Within r²SCAN, a neutral S vacancy (site 1 of 4) in ZrTaSn2S8 (P2/m) (24-atom cell, from the pure elements) (remark: doubtful: it includes the strain energy of another functional's geometry) is found to have a formation energy E$_f$ of 1.84 eV.
Within rev-vdW-DF2, the V$_{\mathrm{W}}^{0}$ defect (next to 4 S and 2 Se) in WSSe (Pmma) (24-atom simulation cell, with respect to the elemental phases) (remark: doubtful: it includes the strain energy of another functional's geometry) is found to have a formation energy E$_f$ of 5.50 eV.